DFT results

According to rev-vdW-DF2, Cu5 adsorbed on single-layer 1T-SnS₂ (lowest-energy structure found, unreacted with the surface) (remark: the same calculation in r2SCAN+rVV10 missed its lab check; a much lower form may have been missed; rests on an intact structure that is metastable against reacting with the surface) has an energy to split into adsorbed clusters of 3 and 2 atoms of 0.54 eV.
At the r2SCAN+rVV10 level, Pd_5 cluster adsorbed on bare tetragonal W₂N(001) adopting the β-Mo₂N structure (lowest-energy structure found, unreacted with the surface) (remark: this method missed its lab check; rests on an intact structure that is metastable against reacting with the surface; the slab's magnetism may be an artefact; the surface is metastable, as it has a lower form) shows an energy to split into adsorbed clusters of 3 and 2 atoms of 2.01 eV.
At the rev-vdW-DF2 level, a cluster of 5 Ru atoms on a WS₂ monolayer (lowest-energy structure found, unreacted with the surface) (remark: the same calculation in r2SCAN+rVV10 missed its lab check; rests on an intact structure that is metastable against reacting with the surface) shows an energy to split into adsorbed clusters of 3 and 2 atoms of 3.21 eV.
At the r2SCAN+rVV10 level, the Cu_5 cluster on Mo(110) with a 1/2 ML (2×1) O overlayer in threefold hollows (lowest-energy structure found, unreacted with the surface) (remark: this method missed its lab check; a larger cell may hold a lower, longer shape; rests on an intact structure that is metastable against reacting with the surface) shows an energy to split into adsorbed clusters of 3 and 2 atoms of 0.33 eV.
At the PBEsol level, a 5-atom Ta cluster on Cu(111) (lowest form found, unreacted with the surface) (remark: the same calculation in r2SCAN+rVV10 missed its lab check; rests on an intact structure that is metastable against reacting with the surface) shows an energy to split into adsorbed clusters of 3 and 2 atoms of 3.37 eV.
According to PBEsol, a cluster of 5 Rh atoms on pristine, unpassivated wurtzite ZnO(101̄0) (lowest-energy structure found, unreacted with the surface) (remark: the same calculation in r2SCAN+rVV10 missed its lab check; rests on an intact structure that is metastable against reacting with the surface; the flat form isn't level) has an energy to split into adsorbed clusters of 3 and 2 atoms of 3.00 eV.
At the PBEsol level, a 5-atom Ta cluster on monolayer MoS2 (lowest form found, unreacted with the surface) (remark: the same calculation in r2SCAN+rVV10 missed its lab check; a much lower form may have been missed; rests on an intact structure that is metastable against reacting with the surface) shows an energy to split into adsorbed clusters of 3 and 2 atoms of 4.85 eV.
At the PBEsol level, a 5-atom Pd cluster on CH₃-terminated Si(111), with one CH₃ per top-layer Si atom (lowest-energy structure found, unreacted with the surface) (remark: the same calculation in r2SCAN+rVV10 missed its lab check; may include a change of the surface itself; a much lower form may have been missed; rests on an intact structure that is metastable against reacting with the surface) shows an energy to split into adsorbed clusters of 3 and 2 atoms of 2.06 eV.
According to rev-vdW-DF2, Ta5 adsorbed on single-layer 1T-HfS₂ (lowest-energy structure found, unreacted with the surface) (remark: the same calculation in r2SCAN+rVV10 missed its lab check; a much lower form may have been missed; rests on an intact structure that is metastable against reacting with the surface) has an energy to split into adsorbed clusters of 3 and 2 atoms of 3.78 eV.
At the PBEsol level, a 5-atom Ru cluster on α-cristobalite SiO2(101) with 4.9 NH2 per nm² (lowest form found, unreacted with the surface) (remark: the same calculation in r2SCAN+rVV10 missed its lab check; may include a change of the surface itself; rests on an intact structure that is metastable against reacting with the surface; a cluster changed between flat and heaped in this method; the surface is metastable, as it has a lower form) shows an energy to split into adsorbed clusters of 3 and 2 atoms of 4.79 eV.
According to r2SCAN+rVV10, a 5-atom Ru cluster on TiN(111), with a full layer of O in the places of the next N (lowest form found, unreacted with the surface) (remark: this method missed its lab check; rests on an intact structure that is metastable against reacting with the surface; an idealized termination) has an energy to split into adsorbed clusters of 3 and 2 atoms of 3.87 eV.